First-principles data

With r2SCAN+rVV10, we obtain for AlBiF₄Se₂ [Cmme] a volume of 17 Å³ per atom. With r²SCAN, we obtain for BaCo₄N₂ [P-1] a volume of 15 Å³ per atom. Calculations on HO₂V [Pmn2₁] with r²SCAN yield a volume of 8 Å³ per atom. Calculations on C₃Sc₄ [I-43d] with LAK yield a volume of 14 Å³ per atom. With r²SCAN, we obtain for Ga₂Ge₂Te [I4₁/amd] a volume of 26 Å³ per atom. Calculations on LaSe₂ [P4/nmm] (nonmagnetic calculation) with r2SCAN+rVV10 yield a volume of 26 Å³ per atom. Calculations on Ta3B [Pmmn] with r²SCAN yield a volume of 15 Å³ per atom. Calculations on Mo₂O₁₁Ta₂ [R-3m] with r2SCAN+rVV10 yield a volume of 15 Å³ per atom.